compound	symmetry	theory	result
triclinic YPdBr<sub>6</sub>	#2	r2SCAN+rVV10	calculated bandgap 0.36 eV
hexagonal Re<sub>7</sub>B<sub>3</sub>	#186	PBEsol	E<sub>form</sub> -0.24 eV/atom